First-principles data

Crystal; Case; Functional; Smaller of the two oxygen normal-mode frequencies transverse to the reaction path with the host immobilized [cm^-1]; Vibrational wavenumber of O in the frozen host (upper of two modes normal to the path) [cm^-1]
transition state for inward diffusion of O at TiSi(210) with mixed Si/Ti termination; axes b < c < a, the most weakly bound atom of an adsorbed layer of 10.3 O atoms/nm² (10 per cell), with the others left on the surface, between its most stable site on the surface and that up to 2.15 Å deep; rev-vdW-DF2; 301; 591